Simulation summary

* Sn3SiGe [Imm2]: GFN1-xTB (tight binding) energy relative to the composition-weighted average of Sn3Si2 and Sn3Ge2 in their Imm2 forms -73.97 meV/atom